rhombohedral MgCdTe2 (#160) | SevenNet-0+D3(BJ) (machine-learned potential) | bulk modulus B 39 GPa
orthorhombic dilithium metasilicate (#36) | rigid-ion Morse (force field) | bulk modulus B 86 GPa
NaCl-type cadmium(II) selenide | LDA | bulk modulus B 79 GPa [experiment: bulk modulus = 74 GPa (6-coordinate, high-pressure phase)]
tetragonal Ba3Bi2O6 (#139) | MACE-MPA-0 (machine-learned potential) | bulk modulus B 67 GPa
rhombohedral Cs2CdS2O6 (#166) | SevenNet-0+D3(BJ) (machine-learned potential) | bulk modulus B 31 GPa
monoclinic Cu2NiSn (#6) | MACE-MPA-0 (machine-learned potential) | bulk modulus B 126 GPa
orthorhombic MnFePt3Ni3 (#25) | PET-OMat-S (machine-learned potential) | bulk modulus B 139 GPa
tetragonal LuPtIn2 (#123) | PET-OMat-S (machine-learned potential) | bulk modulus B 87 GPa